LDA run on ordered AlP₀.₄Sb₀.₆ (space group R3m, rhombohedral), (11-20)-oriented surface, 6.2 Å film finished: ionization energy = 5.23 eV
r2SCAN run on BrF₂K₃ (space group Immm, orthorhombic), (010)-oriented surface, 13.1 Å film finished: ionization energy = 5.31 eV
HSE06 run on CsKS (space group P4/nmm, tetragonal), (100)-oriented surface, 15.1 Å film finished: ionization energy = 3.47 eV
r2SCAN+rVV10 run on CGe₂Si₂ (space group Cm, monoclinic), (010)-oriented surface, 7.2 Å film finished: ionization energy = 5.05 eV
PBEsol run on BaCaSn, (001)-oriented film, about 10 Å thick finished: ionization energy = 2.44 eV
rVV10 run on I₂SSb₂Se (space group Pm, monoclinic), nanosheet, 1 layer (remark: doubtful) finished: ionization energy = 5.88 eV
HSE06 run on ordered BaSe₀.₅Te₀.₅ (space group P4/mmm, tetragonal), (110)-oriented surface, 10.1 Å film finished: ionization energy = 4.79 eV
TM run on BrPoRh, nanosheet finished: ionization energy = 5.11 eV
LDA run on Pb₃S₄SeSn₂ (space group I4mm, tetragonal), (100)-oriented surface, 8.3 Å film finished: ionization energy = 4.58 eV
r2SCAN+D4 run on Ba₂BiLi₂Sb (space group P-6m2, hexagonal), (11-20)-oriented surface, 7.4 Å film finished: ionization energy = 3.41 eV
PBEsol run on CuOSSc (space group P4/nmm, tetragonal), (100)-oriented surface, 12.6 Å film finished: ionization energy = 4.38 eV
PBEsol run on SrHF (space group P4/nmm), (101) surface, 13.3 Å film finished: ionization energy = 4.63 eV
r2SCAN run on Mg₃S₂Se (space group Cc, monoclinic), (010)-oriented surface, 18.3 Å film finished: ionization energy = 6.53 eV
LAK run on RuSeTe (space group P213), (001) surface, 9.2 Å film finished: ionization energy = 4.95 eV
PBEsol run on KScSe₂ (space group R3m, rhombohedral), (11-20)-oriented surface, 9.8 Å film finished: ionization energy = 4.33 eV
LDA run on Ba2Au2Sn (space group Immm), (100) surface, 4.8 Å film finished: ionization energy = 2.39 eV
HISS run on AgCdInS₃ (space group Cm, monoclinic), (010)-oriented surface, 6.1 Å film finished: ionization energy = 6.62 eV
r2SCAN run on N₆Sr (space group Fddd, orthorhombic), (010)-oriented surface, 11.5 Å film finished: ionization energy = 5.84 eV
HSE06 run on RbKCaH4 (space group I4mm), (100) surface, 8.8 Å film finished: ionization energy = 4.70 eV
r2SCAN run on ordered Cd₀.₆Hg₀.₄Se (space group R3m, rhombohedral), (11-20)-oriented surface, 6.5 Å film finished: ionization energy = 5.70 eV
r2SCAN run on ordered Cd₀.₄Zn₀.₆Se (space group R3m, rhombohedral), (11-20)-oriented surface, 8.2 Å film finished: ionization energy = 6.00 eV
HSE03 run on I₂PdSe₆ (space group P-1, triclinic), nanosheet, 1 layer finished: ionization energy = 6.24 eV
PBEsol+D3(BJ) run on Ba₂F₆Pb (space group Immm, orthorhombic), (001)-oriented surface, 19.2 Å film finished: ionization energy = 5.24 eV
HLE16 run on Cs2TlSb (space group Imm2), (100) surface, 13.8 Å film finished: ionization energy = 2.20 eV